{"compound": "Ca2SeSO6", "space_group": "Pmn21", "method": "r²SCAN", "remark": "doubtful: it includes the strain energy of another functional's geometry", "formation energy [eV per atom]": -2.17}
{"compound": "monoclinic TiHfSi6O16", "space_group": "C2", "method": "r²SCAN", "remark": "doubtful: it includes the strain energy of another functional's geometry", "formation energy [eV per atom]": -3.12}
{"compound": "trigonal indium gold copper antimonide (InAuCuSb)", "space_group": "P3m1", "method": "PBE", "formation energy [eV per atom]": -0.12}
{"compound": "CuPt-ordered InP0.5As0.5", "method": "PBEsol", "formation energy [eV per atom]": -0.19}
{"compound": "monoclinic MoW2S3Se3", "space_group": "Cm", "method": "PBE+D3(BJ)", "formation energy [eV per atom]": -0.78}
{"compound": "monoclinic NiPS3 (nickel hexathiohypodiphosphate)", "space_group": "C2/m", "system": "freestanding sheet, 1L", "method": "r2SCAN+rVV10", "remark": "not the ground state; doubtful: it includes the strain energy of another functional's geometry", "formation energy [eV per atom]": -0.43}
{"compound": "monoclinic ordered TaS0.5Se1.5", "space_group": "Pm", "method": "PET-MAD-S 1.6 (machine-learned potential)", "remark": "doubtful: it includes the strain energy of another functional's geometry", "formation energy [eV per atom]": -0.99}
{"compound": "orthorhombic ordered In0.8Ga0.2P", "space_group": "Imm2", "method": "PET-OMAD-S (machine-learned potential)", "formation energy [eV per atom]": -0.23}
{"compound": "BiRuO3", "space_group": "R3c", "method": "PBE", "formation energy [eV per atom]": -0.93}
{"compound": "monoclinic Ga3AlP2As2", "space_group": "Pm", "method": "PBEsol", "formation energy [eV per atom]": -0.38}
{"compound": "tetragonal yttrium ruthenium silicide (YRu2Si2)", "space_group": "I4/mmm", "method": "rev-vdW-DF2", "remark": "doubtful: it includes the strain energy of another functional's geometry", "formation energy [eV per atom]": -0.88}
{"compound": "trigonal SnMo2TaSe3S5", "space_group": "P3m1", "method": "PBE+D3(BJ)", "formation energy [eV per atom]": -0.68}
{"compound": "CsAgF3", "space_group": "I4/mcm", "method": "r²SCAN", "formation energy [eV per atom]": -2.08}
{"compound": "tetragonal ZrHfGe2O8", "space_group": "I-4", "method": "TPSS", "remark": "doubtful: it includes the strain energy of another functional's geometry", "formation energy [eV per atom]": -2.67}
{"compound": "orthorhombic MgSiSb2", "space_group": "Pna21", "method": "PBE", "formation energy [eV per atom]": -0.04}
{"compound": "monoclinic hafnium tantalum selenide (HfTaSe4)", "space_group": "C2/m", "method": "PBE+D3(BJ)", "formation energy [eV per atom]": -1.04}